We ran r2SCAN+rVV10 on rescaled rev-vdW-DF2 geometries on nitrogen interstitial in the subsurface region of W(110) (most favorable subsurface site in the 2.15–4.3 Å depth range for the most weakly adsorbed atom at a coverage of 5.3 N atoms per nm² (3 per supercell), the rest left on the surface) (remark: the same calculation in rev-vdW-DF2 missed its lab check on pure metals) and found that its energy relative to N on the surface is 3.01 eV.
We ran harmonic transition-state theory on RPBE//rev-vdW-DF2 on the reaction TiBr* + H* → Ti* + HBr* on Si-terminated C49-TiSi2(021) (axes a < c < b) (remark: only an estimate, as no saddle converged) and found that its log10 of the forward rate constant in s⁻¹ (200 °C, per site at unit coverages) is -10.7, its log10 of the forward rate constant in s⁻¹ (300 °C, per site at unit coverages) is -6.5, its log10 of the forward rate constant in s⁻¹ (400 °C, per site at unit coverages) is -3.5 and its log10 of the backward rate constant in s⁻¹ (300 °C, per site at unit coverages) is 12.5.